HSE06 ΔSCF on r2SCAN geometries run on zinc-blende GaP (space group F-43m), P on Ga's site, charge 0, atom: P with 3 Ga at 2.32 Å, 2.2 Å from the defect (remark: such values missed their lab check, which had only other elements) finished: P 2p core-level binding energy shift from the defect-free crystal = -0.86 eV
HSE06 ΔSCF on r2SCAN geometries run on 4H-SiC (space group P6_3mc), P atom occupying a Si lattice site next to a F interstitial (P_Si–F_i), 4H polytype, charge 0, on the Si site with 4 C at 1.88 to 1.89 Å, atom: P with 4 C at 1.82 to 1.85 Å, part of the defect (remark: such values missed their lab check, which had only other elements) finished: P 2p core-level binding energy shift relative to substitutional P on the Si site in charge state +1 = -0.44 eV
HSE06 ΔSCF on r2SCAN geometries run on zinc-blende InP (space group F-43m), P antisite on the In site (PIn), charge 0, atom: P with 3 P at 2.24 Å, part of the defect (remark: such values missed their lab check, which had only other elements; one k-point can split like atoms by about 0.3 eV) finished: P 2p core-level binding energy shift from the defect-free crystal = 1.70 eV
r2SCAN ΔSCF run on β-Si3N4 (space group P63/m), C on Si's site next to P on Si's site, charge -3, atom: P with 3 N at 1.53 to 1.72 Å and 1 C at 1.79 Å, part of the defect (remark: such values missed their lab check, which had only other elements) finished: P 2p core-level binding energy shift relative to substitutional P on the Si site in charge state +1 = -3.75 eV, P 2p initial-state CLS vs. P_Si (q = +1) = -3.65 eV, P 2p XPS shift due to final-state effects (referenced to phosphorus substituting for silicon in the +1 charge state) = -0.10 eV
HSE06 ΔSCF on r2SCAN geometries run on alpha-quartz SiO2, B atom occupying a Si lattice site next to a P atom occupying a Si lattice site (BSi–PSi), charge 0, atom: P with 4 O at 1.46 to 1.58 Å, part of the defect (remark: such values missed their lab check, which had only other elements) finished: P 2p core-level binding energy shift relative to substitutional P on the Si site in charge state +1 = -2.42 eV
r2SCAN ΔSCF run on wurtzite GaN (space group P6_3mc), P atom occupying a N lattice site next to interstitial N (P_N–N_i), charge +1, atom: P with 2 N at 1.74 to 1.78 Å and 4 Ga at 2.11 to 2.67 Å, part of the defect (remark: such values missed their lab check, which had only other elements) finished: P 2p core-level binding energy shift relative to substitutional P on the Ga site in charge state +2 = -4.01 eV, P 2p initial-state CLS vs. P_Ga (q = +2) = -3.69 eV, P 2p XPS shift due to final-state effects (referenced to phosphorus substituting for gallium in the +2 charge state) = -0.32 eV
r2SCAN ΔSCF run on zinc-blende Si0.5Ge0.5, P atom occupying a Si lattice site (PSi), an ordered alloy, charge +1, atom: P with 4 Ge at 2.41 Å, part of the defect (remark: such values missed their lab check, which had only other elements; metastable, as the same atoms form a lower defect; one k-point can split like atoms by about 0.3 eV) finished: P 2p core-level binding energy shift relative to substitutional P on the Ge site in charge state +1 = -0.27 eV, P 2p initial-state CLS vs. P_Ge (q = +1) = -0.09 eV, P 2p XPS shift due to final-state effects (referenced to phosphorus substituting for germanium in the +1 charge state) = -0.18 eV